[PBEsol] Mg2ZnO3 [I4/mmm], +1.6% biaxial strain in the (001) plane, other dimensions held (remark: without LO-TO splitting): highest phonon wavenumber at q = 0 (without LO–TO splitting) = 549 cm⁻¹
[SevenNet-l3i5 (machine-learned potential)] intermetallic IrCo [R-3m, #166], -2.4% biaxial strain in the (11-20) plane: average volume per atom = 12.4 Å³/atom
[r2SCAN+rVV10] hcp Pt [P6_3/mmc, #194] (remark: doubtful): density of states at the Fermi level = 1.399 states/eV per atom
[PBEsol] CoNi4Cu5 [P-6m2], -0.75% biaxial strain in the (0001) plane (remark: doubtful): calculated band gap = 0.00 eV
[MACE-MPA-0 (machine-learned potential)] O4RbScSi [P6_3, #173]: E_form = -3.05 eV per atom
[mBJ] BIn2N3 [P6_3mc, #186]: average electron effective mass = 0.18 m₀
[SCAN] Ba3ZrTi2O9 (barium zirconium titanium oxide) [P4mm, #99], +2% biaxial strain in the (001) plane: calculated band gap = 2.04 eV
[r2SCAN] TaNbSe5 (tantalum niobium selenide) [I4mm, #107] (remark: doubtful: it includes the strain energy of another functional's geometry): E_form = -0.35 eV per atom
[SevenNet-0 (machine-learned potential)] Mg3S2Te [P3m1, #156] (remark: without LO-TO splitting): highest phonon wavenumber at q = 0 (without LO–TO splitting) = 346 cm⁻¹
[PBEsol] TiCoSi (titanium cobalt silicide) [P-62m, #189], -1.5% biaxial strain in the (0001) plane: density of states within about 0.2 eV of the Fermi energy = 0.641 states/eV per atom, E(ε) − E(0) = 6.287 meV per atom, average in-plane normal stress (+ tensile, − compressive) = -5.142 GPa
[PBEsol] Zn3InAlO6 (zinc indium aluminum oxide) [R3m, #160], -2% biaxial strain in the (0001) plane: average volume per atom = 11.2 Å³/atom
[PBEsol] Hf2TiVO8 [P2], -2.4% uniaxial strain along [010]: average volume per atom = 12.3 Å³/atom